{"formula": "RbAg3S2", "sg": "#12", "xc": "AM05", "calculated minimum direct band gap [eV]": 0.386}
{"formula": "Gd2PtAl4Si2", "sg": "#139", "xc": "DFT (PBEsol)", "net spin moment [Bohr magnetons per atom]": 1.55}
{"formula": "Ga2B5N6P", "sg": "#160", "case": "+2% biaxial strain in (0001), no Poisson relaxation", "xc": "r2SCAN meta-GGA", "avg. NN distance rNN [Å]": 1.648, "shortest B–neighbor distance in the first coordination shell [Å]": 1.508, "maximum distance from B to its first-shell neighbors [Å]": 1.760}
{"formula": "Hg2SeTe", "sg": "P-4m2", "case": "P-4m2 order with 33% unlike pairs", "xc": "r2SCAN meta-GGA", "cell volume per atom [A^3/atom]": 32.5}
{"formula": "BeAg2SnTe3S", "sg": "#1", "xc": "DFT-LDA", "calculated bandgap energy [eV]": 0.28}
{"formula": "Cd2HgZn2Te5", "sg": "#160", "case": "R3m ordered phase, 40% dissimilar pairs", "xc": "SG4", "remark": "doubtful: it includes the strain energy of another functional's geometry", "energy per atom referenced to the R3m-ordered phase with 20% unlike pairs [meV atom⁻¹]": -0.721}
{"formula": "TiCu3", "sg": "Pm-3m", "xc": "DFT (PBEsol)", "bulk modulus [GPa]": 146}
{"formula": "Hf2TaSi2Ge", "sg": "#65", "xc": "DFT (PBEsol)", "formation energy per atom [eV/atom]": -0.44}